First-principles data

* KAgCdS2 (P2/c), neutral vacancy on the K sublattice (V_K), 30-atom supercell, referenced to the pure elements: PET-OMat-S (machine-learned potential) formation energy 2.6 eV
* CaTa2O6 (C2/m), neutral Ta vacancy, 36-atom cell, from the pure elements: r2SCAN meta-GGA formation energy 14.8 eV
* Co2HfCSi (Cmcm), neutral Hf on the Co site (Hf_Co), 30-atom supercell, referenced to the pure elements: SevenNet-0 (machine-learned potential) formation energy 1.6 eV
* TiPt6In (P4/mmm), neutral vacancy on the In sublattice (V_In), 32-atom supercell, referenced to the pure elements: vdW-DF2 (remark: doubtful: it includes the strain energy of another functional's geometry) formation energy 0.0 eV